DFT results

Calculations on CuFeSc4 [P4/mmm, tetragonal] with r2SCAN yield a formation energy from the elements of -0.05 eV per atom. With r²SCAN+rVV10, we obtain for AgSe2 [C2/m, monoclinic] a calculated E_g of 0.00 eV.